DFT results

1. am-SiO₂ with a surface OH concentration of 4.1 per nm², C atom (in a molecule with no bond to the surface; bonded to 2 H and 2 C; one of 2 alike) of intact adsorbed BuNH2, surface coverage 0.69 nm⁻²: r2SCAN+rVV10 (remark: one small patch, and a learned potential made the glass; the surface is metastable, as it has a lower form) carbon–hydrogen bond length 1.10 Å, C-C bond length (min) 1.52 Å, max. C-C bond distance 1.53 Å, height h above the top non-H atom of the adsorbate-free slab -0.8 Å